Calculated properties

Compound, Space group, Case, Theory, Computed energy band gap [eV], experimental value
Ga4CdP4Se, No. 160, -, HSE06, 2.15, -
Zn3LaCd2, No. 191, lattice parameters set to Mg2LaZn3 values, M06-SX, 0.00, -
NaLaOSe, No. 129, -, BLYP, 2.94, -
ordered Sn0.25Si0.75, No. 156, lattice parameters set to GeSi3 values, HISS+SOC, 0.00, -
Cs2Rb2CdP2, R-3m, -, PBEsol, 0.68, -
RaSrSTe, R3m, -, DD-PBE0, 2.92, -
SnSe, No. 87, -, RS-DDH, 1.03, "SnSe (B29, Pnma): band gap = 0.88 eV"
fluorite-type In2Pt, -, under uniaxial strain of +1.5% in the [110] direction, PBEsol, 0.00, -
Au2SrSi2, No. 139, lattice parameters set to SrCu2Si2 values, WC, 0.00, -
RhPtScMg, No. 216, -, M06-SX, 0.00, -
GaPtTi6, No. 200, -, HSE06, 0.00, -
SnCd2SiAs4, No. 121, lattice parameters set to Cd2SnGeAs4 values, HSE06, 0.00, -
AlGa2B3N2Sb4, No. 8, -, WC, 0.00, -
AlMoTi2N2, No. 44, pressure: 12 GPa, HSE06, 0.00, -
Al6Si5, No. 167, (0001) plane strained biaxially by -1.6%, r2SCAN, 0.59, -
Zn2Cd4Se5Te, No. 8, -, HSE06, 1.54, -